{"compound": "Nb2Pd3Pt3", "space_group": "#21", "method": "DFT-HSE06", "polycrystalline longitudinal sound velocity [km s⁻¹]": 5.114, "speed of sound (shear waves, polycrystal) [km s⁻¹]": 2.637, "Debye temperature from elastic constants [K]": 354.1}
{"compound": "Na2O", "space_group": "#62", "method": "DFT-PBEsol", "formation energy from the elements [eV atom⁻¹]": -1.16, "lab value": "Na2O (Fm-3m): formation enthalpy -414.6 kJ/mol, or -1.432 eV/atom (298 K)"}
{"compound": "ZrZnGa2", "space_group": "#123", "system": "at a pressure of 1.5 GPa", "method": "DFT (LDA)", "atomic volume [Å3/atom]": 15.5}
{"compound": "ZrMoZn4", "space_group": "#216", "method": "AM05", "density of states within about 0.2 eV of the Fermi energy [states/eV per atom]": 0.453}
{"compound": "Zr4GaSnC2", "space_group": "#187", "method": "DFT-PBEsol", "bulk resistivity at room temperature [μΩ·cm]": 19.3}
{"compound": "Ti3ZnAl2", "space_group": "#65", "method": "HSE12s", "density of states within about 0.2 eV of the Fermi energy [states/eV per atom]": 0.631}
{"compound": "Y2CuTe", "space_group": "#160", "method": "DFT (LDA)", "atomic volume [Å3/atom]": 25.0}
{"compound": "Al3GaC2O2", "space_group": "#42", "system": "under uniaxial strain of +0.8% in the [010] direction", "method": "DFT-r2SCAN", "E(ε) − E(0) [meV atom⁻¹]": 0.524, "uniaxial stress (+ tensile, − compressive) [GPa]": 1.831}